Within HSE06-D3(BJ)//r²SCAN+rVV10, the reaction Si2H5* + H* → SiH2* + SiH4(g) (elimination from an adsorbed fragment; the group's SiH3 leaves with the other site's H, and its Si atom bonds to that site) at two bonded surface atoms (Si-Si2H5 and Si-H) on otherwise H-terminated Si(110) (cell area 1.25 nm²) (remark: its k-points omit Γ, so the gap may be too wide) is found to have a post-reaction slab LUMO (vs. vacuum, any volatile product removed) of -2.98 eV.

Within HSE06-D3(BJ)//r²SCAN+rVV10, the reaction O-H* + SiHCl3 → O-SiCl3* + H2 (first ligand exchange) on low-cristobalite SiO2(101) carrying 4.9 single (Q³) SiOH groups per 100 Å² (cell area 1.63 nm²) is found to have a post-reaction slab LUMO (vs. vacuum, any volatile product removed) of -1.40 eV.

The etch step (*Ge)3GeH + H2O(g) + H2O(g) → (*Ge)3Ge(OH) + H2(g) + H2O(g) (H2O replacing H, with a second H2O as the proton's relay) on (111)-oriented germanium in which every top surface atom carries one H atom (cell area 1.25 nm²) was studied in HSE06-D3(BJ)//r²SCAN+rVV10 (remark: its k-points omit Γ, so the gap may be too wide), where its E_LUMO of the reacted slab (E_vac = 0, any gas product removed) equals -3.12 eV.